[HSE06] YScInN3 in P2/m, O substituting for N (next to 3 In, 1 Sc and 2 Y), 1 in 12: calculated width of the largest electronic gap close to E_F = 2.048 eV, calculated energy gap between occupied and unoccupied states = 0.000 eV
[r²SCAN] trigonal Mg3Y3Cu2Ga in No. 157: density of states N(E) averaged over approximately E_F ± 0.4 eV = 0.668 states/eV per atom
[BEEF-vdW] Cs6AlSb3 in P21/m, (010) surface, 12.9 Å film (remark: doubtful: the gap is so narrow that the bands may be crossed or inverted): calculated direct band gap = 0.243 eV
[HSE12] rhombohedral Sc3Fe8Ga in No. 160, point defect Pt_Fe (site 2 of 4), x_Pt = 12.5%: density of states N(E) averaged over approximately E_F ± 0.4 eV = 0.330 states/eV per atom, spin polarisation near the Fermi level = -13.04 %, net spin magnetisation per cell = 18.09 Bohr magnetons, largest local spin magnetic moment μ_spin = 3.215 Bohr magnetons
[SevenNet-l3i5 (machine-learned potential)] NpO in Fm-3m: compression modulus = 174 GPa
[HSE12] orthorhombic Rh2Sn(1 1 0) in No. 62, film thickness 10.0 Å: vacuum work function = 4.3 eV
[SCAN+rVV10] hexagonal Li2Ba2PSb in No. 187: electron effective mass m* = 0.40 m_0
[r²SCAN] LaPd7 in Fm-3m, Y substituting for La, 1 in 4: a-axis length = 8.071 Å, average bond length at the dopant site (12 nearest neighbors) = 2.822 Å, volume change per atom = -0.970 %